Computed values

Within DFT-HSE06, Ta on Al's site in CuAu-ordered GaAlAs2 (space group P-4m2) (an ordered alloy) (remark: spin-orbit coupling matters here, and is left out; less sure for a partly filled d or f shell) is found to have a transition level above valence band (+1/0) of 0.83 eV and a transition level below conduction band (+1/0) of 1.02 eV.